DFT results

DFT (r2SCAN) run on Y3RhPd2InSn2 (Amm2, #38), (010) surface, 19.9 Å slab finished: surface energy γ = 1.33 J/m^2
rev-vdW-DF2 run on Hf6In2N (P-3m1) (remark: doubtful: it includes the strain energy of another functional's geometry) finished: formation energy per atom = -0.63 eV/atom
r²SCAN+SOC run on IrPtGe2 (P2_1/m, #11), (001) surface, 12.4 Å slab finished: average DOS within approximately ±0.2 eV of the Fermi level = 0.359 states/eV per atom
hybrid DFT (HSE06) run on Ga4Al4N7P (Cm, #8), neutral N vacancy defect (site 4 of 7), 32-atom simulation cell, with respect to the elemental phases (remark: doubtful: it includes the strain energy of another functional's geometry) finished: formation energy E_f = 3.93 eV